Computed values

Q: What does r²SCAN give for In₆Cd₃Mg₂ in P1̄, triclinic?
A: The formation energy per atom is 0.0 eV/atom.

Q: What does r²SCAN give for Sn₆Fe₆Tm in P6/mmm, hexagonal?
A: The formation energy per atom is -0.1 eV/atom.

Task: estimate the r²SCAN result for LaCu2Al3 in P6/mmm.
Answer: formation energy per atom -0.5 eV/atom

Q: What does r²SCAN give for KCu3S2 in C2/m?
A: The formation energy per atom is -0.6 eV/atom.

Q: What does r2SCAN+rVV10 give for Pt₂BaO₆ in P3̄1m, trigonal?
A: The formation energy per atom is -1.2 eV/atom.

Q: What does r²SCAN give for Ba2P2S6 in P21/c?
A: The formation energy per atom is -1.4 eV/atom.

Q: What does r2SCAN+U give for Cr₂MnLi₃O₆ in P1̄, triclinic?
A: The formation energy per atom is -2.3 eV/atom.

Task: estimate the r²SCAN result for Co₉NdSi₄ in I4/mcm, tetragonal.
Answer: formation energy per atom -0.4 eV/atom

Q: What does r²SCAN give for Pd₂MgPr₂ in P4/mbm, tetragonal?
A: The formation energy per atom is -0.7 eV/atom.

Q: What does r2SCAN+U give for Li2CeMnO4 in I-4m2?
A: The formation energy per atom is -2.6 eV/atom.

Q: What does HSE give for LiAgGa2S4 in I-4?
A: The formation energy per atom is -0.9 eV/atom.

Q: What does r2SCAN+U give for Ti₂FeO₅ in C2/c, monoclinic?
A: The formation energy per atom is -2.8 eV/atom.

Q: What does r2SCAN+rVV10 give for Ce₄Ge₂Bi in I4̄2d, tetragonal?
A: The formation energy per atom is -0.9 eV/atom.

Task: estimate the r²SCAN result for CaLaCu3 in Cmcm.
Answer: formation energy per atom -0.1 eV/atom

Task: estimate the r2SCAN+rVV10 result for LiCd2GaTe4 in I-4.
Answer: formation energy per atom -0.6 eV/atom

Task: estimate the HSE result for V₈InMg₇O₁₆ in P1̄, triclinic.
Answer: formation energy per atom -2.5 eV/atom

Task: estimate the r²SCAN result for NaRbO in P4/nmm, tetragonal.
Answer: formation energy per atom -1.2 eV/atom

Task: estimate the r2SCAN+U result for Ni6MnO8 in Cmmm.
Answer: formation energy per atom -1.3 eV/atom

Q: What does r²SCAN give for LiDyO2 in Pnma?
A: The formation energy per atom is -3.2 eV/atom.

Q: What does optB86b-vdW give for InRbO in C2/m, monoclinic?
A: The formation energy per atom is -1.2 eV/atom.

Task: estimate the r²SCAN result for Al₂PdOs in P4/mmm, tetragonal.
Answer: formation energy per atom -0.7 eV/atom

Q: What does r2SCAN+rVV10 give for Ni₁₁Ge₂Se₄ in P4̄m2, tetragonal?
A: The formation energy per atom is -0.3 eV/atom.

Q: What does r2SCAN+rVV10 give for BeAg₂SiTe₄ in I4̄2m, tetragonal?
A: The formation energy per atom is -0.1 eV/atom.

Q: What does r²SCAN give for RhSrLi₂ in Pmmn, orthorhombic?
A: The formation energy per atom is -0.1 eV/atom.